1. Ga2AlP3 (space group P3m1), +2% uniaxial strain along [0001]: SCAN theoretical band gap 1.79 eV
2. W3Ge2Si4 (space group I4/mmm), +2.25% biaxial strain in the (001) plane: DFT-LDA theoretical band gap 0.00 eV
3. wurtzite ZnS, +2.25% axial strain in the [0001] direction: LDA+U theoretical band gap 2.25 eV; vs measured: unstrained ZnS (2H, P63mc): band gap = 3.91 eV (2 K, gap at Gamma)
4. Ta2O5 (space group Cmmm), -1.6% biaxial strain in the (001) plane: HSE06@PBE theoretical band gap 4.01 eV; vs measured: unstrained Ta2O5 (phase not stated): band gap = 4.0 eV
5. GaAlN2 (space group R3m): LDA (VWN) theoretical band gap 2.55 eV
6. WMoSSe3 (space group #156), +3% equibiaxial strain in (0001), other strain components zero: HSE06@PBE theoretical band gap 0.78 eV
7. TlSe-type TlInTe2, [100], [001] shear strain component = +3%: HSE06@PBE theoretical band gap 1.03 eV; vs measured: unstrained TlInTe2 (I4/mcm): band gap = 0.86 eV (indirect)
8. CdSnS2 (space group #160), -1.5% axial strain in the [1-100] direction: DFT-LDA theoretical band gap 0.50 eV